formula; symmetry; experiment; method; result
LiPt2Ge; Cmcm, #63; -; r²SCAN; "D_calc 13.40 g/cm³; decomposition energy ΔEd (compound minus competing phases) 101 meV per atom; atomisation energy per atom 4.73 eV per atom; total density of states (TDOS) at EF 0.31 per eV per atom"
Sr5Sn3; I4/mcm; -; PBEsol; "D_calc 4.52 g/cm³; decomposition energy ΔEd (compound minus competing phases) 2 meV per atom; total density of states (TDOS) at EF 0.46 per eV per atom"
manganese antimonate; P-31m, #162; -; r2SCAN+U; "D_calc 5.96 g/cm³; decomposition energy ΔEd (compound minus competing phases) 27 meV per atom"
Y3Mo(PO4)4; P1, #1; -; r²SCAN; "D_calc 4.51 g/cm³; decomposition energy ΔEd (compound minus competing phases) 83 meV per atom; atomisation energy per atom 6.12 eV per atom"
Ti3V2Si3; P63/mcm; -; r²SCAN; "D_calc 4.79 g/cm³; decomposition energy ΔEd (compound minus competing phases) -27 meV per atom; total density of states (TDOS) at EF 0.44 per eV per atom"
Ca3Bi2Te6; R-3m, #166; -; r2SCAN+rVV10; "D_calc 5.86 g/cm³; decomposition energy ΔEd (compound minus competing phases) 15 meV per atom; atomisation energy per atom 3.57 eV per atom"
SmGaSb2; C2221; density 7.467 g/cm³ (orthorhombic, single crystal, calculated from lattice parameters, X-ray); r²SCAN; "D_calc 7.32 g/cm³; decomposition energy ΔEd (compound minus competing phases) 84 meV per atom; total density of states (TDOS) at EF 0.21 per eV per atom"
orthorhombic perovskite strontium stannate; Pnma, #62; density 6.434 g/cm³ (perovskite, from unit-cell volume); r2SCAN+rVV10; "D_calc 6.43 g/cm³; decomposition energy ΔEd (compound minus competing phases) -53 meV per atom; atomisation energy per atom 5.36 eV per atom"
Ba2Zn3Ge5; Ibam, #72; -; r²SCAN; "D_calc 6.25 g/cm³; decomposition energy ΔEd (compound minus competing phases) 50 meV per atom; atomisation energy per atom 3.17 eV per atom; total density of states (TDOS) at EF 0.28 per eV per atom"
La7GaNb24O72; Cm, #8; -; r²SCAN; "D_calc 5.04 g/cm³; decomposition energy ΔEd (compound minus competing phases) 40 meV per atom; atomisation energy per atom 6.79 eV per atom"
K4MgF6; R-3c; -; r2SCAN+rVV10; "D_calc 2.78 g/cm³; decomposition energy ΔEd (compound minus competing phases) 28 meV per atom; atomisation energy per atom 4.22 eV per atom"
Zr63Os; Im-3m, #229; -; r²SCAN; "D_calc 6.68 g/cm³; decomposition energy ΔEd (compound minus competing phases) 97 meV per atom; atomisation energy per atom 5.65 eV per atom; total density of states (TDOS) at EF 1.47 per eV per atom"
Sc3TaO7; C2221; -; r²SCAN; "D_calc 5.55 g/cm³; decomposition energy ΔEd (compound minus competing phases) 95 meV per atom; atomisation energy per atom 7.19 eV per atom"
MnSi2Te4; R-3m, #166; -; r2SCAN+rVV10; "D_calc 5.76 g/cm³; decomposition energy ΔEd (compound minus competing phases) 121 meV per atom; atomisation energy per atom 3.41 eV per atom; total density of states (TDOS) at EF 0.28 per eV per atom"
K3YV2O8; P-3m1; -; r²SCAN; "D_calc 3.17 g/cm³; decomposition energy ΔEd (compound minus competing phases) 6 meV per atom; atomisation energy per atom 5.57 eV per atom"
In2SnSe4; C2/m, #12; -; r2SCAN+rVV10; "D_calc 5.85 g/cm³; decomposition energy ΔEd (compound minus competing phases) 38 meV per atom; atomisation energy per atom 3.38 eV per atom"
CaCu2O4; I41/amd, #141; -; r2SCAN+U+rVV10; "D_calc 4.37 g/cm³; decomposition energy ΔEd (compound minus competing phases) 153 meV per atom"
LaHgGa; P-6m2, #187; -; r²SCAN; "D_calc 8.94 g/cm³; decomposition energy ΔEd (compound minus competing phases) 71 meV per atom; atomisation energy per atom 3.04 eV per atom; total density of states (TDOS) at EF 0.75 per eV per atom"
BiSb3Se6; P21/m, #11; -; r2SCAN+rVV10; "D_calc 6.23 g/cm³; decomposition energy ΔEd (compound minus competing phases) 4 meV per atom; atomisation energy per atom 3.04 eV per atom"
Cu13Ga2; P-1, #2; -; r²SCAN; "D_calc 9.04 g/cm³; decomposition energy ΔEd (compound minus competing phases) 13 meV per atom; atomisation energy per atom 3.80 eV per atom; total density of states (TDOS) at EF 0.28 per eV per atom"
Fe2MoAl; Fm-3m, #225; -; r²SCAN; "D_calc 7.51 g/cm³; decomposition energy ΔEd (compound minus competing phases) 99 meV per atom; atomisation energy per atom 4.75 eV per atom; total density of states (TDOS) at EF 0.54 per eV per atom"
Co(H2PO2)Cl·H2O; Pbca, #61; -; r²SCAN; "D_calc 2.55 g/cm³; decomposition energy ΔEd (compound minus competing phases) 72 meV per atom; atomisation energy per atom 3.83 eV per atom"
ZrMoN2; P63/mmc, #194; -; r²SCAN; "D_calc 8.20 g/cm³; decomposition energy ΔEd (compound minus competing phases) 343 meV per atom; atomisation energy per atom 6.16 eV per atom; total density of states (TDOS) at EF 0.26 per eV per atom"
Mn13Al4Sb2Si2O28; C2/m, #12; -; r2SCAN+U; "D_calc 4.56 g/cm³; decomposition energy ΔEd (compound minus competing phases) -19 meV per atom"